HfO2 (Pca21), W on Hf's site, charge -1, spin 3/2, about C1 symmetry, nucleus: O with 2 Hf at 2.09 to 2.11 Å and 1 W at 2.13 Å, 2.13 Å from the atom with the most spin | DFT-HSE06 (remark: the electron may be partly the host's own) | isotropic ¹⁷O hyperfine constant A_iso: 1.80 MHz | anisotropic ¹⁷O hyperfine coupling constant b (A∥ = a + 2b): 1.57 MHz | C_Q(¹⁷O): 2.23 MHz | asymmetry parameter η: 0.87 | Voronoi atomic spin population ρ: 0.091 electrons | integrated s spin density inside the atomic PAW sphere: -0.001 electrons
sapphire (aluminum oxide), ruthenium substituting for aluminum, charge +1, spin 1, about C1 symmetry, nucleus: O with 3 Al at 1.89 to 2.06 Å and 1 Ru at 1.98 Å, 1.98 Å from the atom with the most spin | DD-PBE0 on HSE06 geometries | isotropic ¹⁷O hyperfine constant A_iso: -2.77 MHz | anisotropic ¹⁷O hyperfine coupling constant b (A∥ = a + 2b): -3.62 MHz | C_Q(¹⁷O): -3.21 MHz | Voronoi atomic spin population ρ: 0.052 electrons